RPBE on rescaled rev-vdW-DF2 geometries run on migration of the O atom deeper into Ru at its (10-11) surface, most weakly bound O adatom at a coverage of 10.6 atoms/nm² (7 per cell), the rest remaining adsorbed, from its most stable surface site to its most stable subsurface site within 2.15 Å of the surface (remark: not checked against measurements) finished: ZPE-uncorrected overall barrier = 2.53 eV
TASK run on zinc on the gallium site near the interface of Al₂O₃ on cation-terminated In₀.₅Ga₀.₅As(001), depth 3.4 Å in In₀.₅Ga₀.₅As from interface 1, upper cation-terminated In₀.₅Ga₀.₅As(001)/Al₂O₃ interface (remark: one site in one model; one charge is only metastable; the same calculation in HSE06 missed its lab check) finished: E(+1/-1) − E_V, with E_V of In₀.₅Ga₀.₅As = -0.33 eV
LAK ΔSCF on r2SCAN geometries run on a-In–Ga–Zn–O with cation ratio In:Ga:Zn = 4:1:1, O atom (neighbours Zn at 1.95 Å (which has 5 O), In at 2.17 Å (5 O), In at 2.20 Å (5 O), In at 2.29 Å (7 O); 2.58 Å from the defect) at interstitial H (charge -1; as H on metal; nearest metals Zn at 1.7 Å, In at 1.9 Å, In at 3.1 Å, Zn at 3.2 Å and In at 3.2 Å) (remark: not checked against measurements; a learned potential made the glass; usually not the lowest form at this charge; without the cell's charged background, about 0.2 eV higher per unit of positive charge) finished: oxygen 1s core-level binding energy minus its mean value in the film without defects = -0.68 eV
LAK with a full core hole on r2SCAN geometries run on a-In–Ga–Zn–O with cation ratio In:Ga:Zn = 3:2:1, O atom (neighbours Ga at 1.84 Å (which has 4 O), In at 2.12 Å (5 O), In at 2.21 Å (6 O); 2.47 Å from the defect) at an O vacancy (charge 0; the missing O was bonded to 2 In and 2 Ga; nearest metals Ga at 1.7 Å, Ga at 1.8 Å, In at 2.0 Å, In at 2.4 Å and In at 3.5 Å), broadened by 1 eV, energy scale aligned to the experimental peak of ZnO (remark: not checked against measurements; a learned potential made the glass; includes a lasting rearrangement of the glass) finished: peak absorption cross section at the oxygen K edge (1st peak out of 2) = 1.13 Mb, O K-edge XAS peak cross-section (peak 2 of 2) = 0.74 Mb
PBEsol at r2SCAN's lattice run on cubic O₃Sc₂, (Hᵢ–V_Sc) defect complex, charge -2, C1 symmetry, local vibrational mode: the 2nd highest of 3, a bend or wag of H across its bond to O finished: wave number within the harmonic approximation = 947 cm-1
PBEsol on rescaled r2SCAN geometries run on Ru2Al3 (I4/mmm), free-standing 1.09 nm diameter [110] nanowire, 30 atoms per repeat, as Al18Ru12, 300 K, current along the wire (remark: not checked against measurements; functionals differ widely on its moments; its moments gain little, and may vanish with more k-points) finished: Sharvin conductance = 5.06 G₀, G_ballistic/A = 0.422 ×10¹⁵ S/m², bulk-normalized ballistic conductance per area = 0.815, conductivity relative to bulk at the same constant relaxation time = 0.380
rev-vdW-DF2 run on bare Ag(111), ordered monolayer of the phosphonic acid C7H9O3P (R-PO(OH)2 → RPO3H* + ½ H2, R = benzyl), 3.47 molecules per nm², 1 per cell (remark: not checked against measurements) finished: ΔE_rxn per molecule (vs uncoated surface + gas, negative if favourable) = -1.48 eV, area-normalised energy of reaction between the uncoated substrate and the vapour (negative when exothermic) = -5.1 eV/nm², substrate workfunction (WF) before SAM deposition = 4.81 eV
RPBE//r2SCAN+rVV10 run on α-cristobalite SiO2(101) with 4.9 single silanols per nm², reaction O-SiH(NMe2)2* + H2O → O-Si(NMe2)2(OH)* + H2 (co-reactant's ligand exchange; following O-H* + SiH(NMe2)3 → O-SiH(NMe2)2* + HNMe2; the grafted Si is bonded to one O of the surface), 1.63 nm² cell (remark: not checked against measurements; includes a rearrangement after desorption) finished: gaseous product desorption energy = -0.81 eV
PBE0-D3(BJ)//ωB97X-D3(BJ) run on gas-phase abstraction Rh(MeCp)(chd) + Cl → Rh(cyclo[CH2CHCHCHCHCH])(MeCp) + HCl, chd: 1,3-cyclohexadiene (remark: the same calculation in ωB97M-V missed its lab check on activation energies; the saddle lies below the separated products) finished: 298 K activation enthalpy for the doublet channel measured from the separated-reactant asymptote = -91.0 kJ mol⁻¹
r2SCAN on HSE06 geometries run on bixbyite In₂O₃ (Ia-3), (Fᵢ–Mo_In) defect complex, charge 0, spin 1, on the In site with 6 O at a mean 2.19 Å, about C1 symmetry, nucleus: Mo with 6 O at 1.96 to 2.17 Å and 1 F at 2.07 Å, part of the defect and with the most spin finished: local spin population from Voronoi analysis = 1.612 electrons
PBEsol run on diffusion of the Ti self-interstitial along the Σ3 (111)[1-10] symmetric tilt grain boundary in rock-salt TiN (remark: not checked against measurements) finished: point-defect segregation energy from bulk TiN (negative if exothermic) = -1.64 eV
LAK on r2SCAN geometries run on a-In–Ga–Zn–O with cation ratio In:Ga:Zn = 3:1:1, In atom (bonded to 6 O; to 5 O without the defect; 2.70 Å from the defect) at interstitial H (charge -1; as a hydroxyl; nearest metals Zn at 2.5 Å, Ga at 2.7 Å, In at 2.7 Å, Zn at 2.7 Å and In at 2.9 Å) (remark: such values missed their lab check, which had only other elements; a learned potential made the glass; it may ionize in a larger cell; metals trap two of the electrons, and in HSE06 such forms are almost never as stable as charge +1) finished: C_Q(¹¹⁵In) = 123 MHz
r2SCAN+rVV10 run on hydroxylated m-HfO₂(-111) (2.3 terminal OH and 2.3 μ-OH per nm²), band of the O-H stretch of OH bonded to two Hf (2 modes per cell) at the reacting site before the step O-H* + RuCp2 → O-Ru(C5H5)* + CpH, cell area 1.3 nm² (remark: such values missed their lab check in r2SCAN+rVV10) finished: harmonic vibrational frequency (intensity-weighted average) = 3761 cm-1, fundamental frequency in the Morse oscillator model = 3574 cm-1, harmonic wavenumber ν̃ of the deuterated analogue (D instead of H) = 2736 cm-1
HSE06+rVV10 on r2SCAN+rVV10 geometries run on single Ca adatom on suspended graphene containing a divacancy with its 4 edge atoms alternately replaced by N and O (remark: the same calculation in r2SCAN+rVV10 missed its lab check) finished: E_sheet + E_free atom − E_sheet+atom at the most stable site = 4.05 eV, energy at the penetration transition state, referenced to the free atom = -2.41 eV, energy change from an adatom on the pristine sheet to the most stable site = -3.14 eV, energy relative to an adatom on the pristine sheet at the transition state for passing through = -1.51 eV
r2SCAN+rVV10 run on amorphous Zr2Al2O7, one N2 molecule, at one cell's bottleneck, in a ring of 3 Al, 2 Zr and 5 O atoms, centred 1.27 Å from the nearest atom of the undisturbed glass, closest contact N to O 2.07 Å, at the transition state (remark: a learned potential made the glass; bonds of the glass change; for the intact gas, which may also react with the glass; the gas is partly an ion, which semilocal DFT favours; one of the path's saddles is unconfirmed, so the barrier may be too low; a lower path may be missing) finished: harmonic wavenumber ν̃ of the highest-frequency guest mode in a rigid glass matrix = 2240 cm-1, 2nd highest harmonic frequency of the guest (host atoms fixed) = 410 cm-1, 3rd highest harmonic frequency from the guest-only partial Hessian = 380 cm-1, 4th highest harmonic normal-mode frequency of the gas species with the glass network fixed = 310 cm-1, 5th highest harmonic normal-mode frequency of the gas species with the glass network fixed = 250 cm-1
ωB97M-V/SMD//B3LYP-D4 run on the aqueous cleavage of the Si-N bond of Si(OSiH3)2(NH2)-NHSiH3 (a cluster model of silicon oxynitride) by F⁻ with NH4⁺, 3 further explicit waters, etchant at 1 mol/L, its parts already together, associative path (remark: this method missed its lab check) finished: electronic energy of INT3 (adduct) relative to the separated reactants = -55.9 kJ mol⁻¹, E_el(TS4, H transfer) − E_el(separated reactants) = -46.2 kJ mol⁻¹, E(adduct INT4) − E(separated reactants) = -67.3 kJ mol⁻¹, electronic energy of TS5 relative to separated reactants, H transfer = -53.4 kJ mol⁻¹, electronic energy of the fifth intermediate (adduct) relative to the separated reactants = -95.6 kJ mol⁻¹, relative electronic energy of TS6 (Si-N breaking) vs. separated reactants = -71.3 kJ mol⁻¹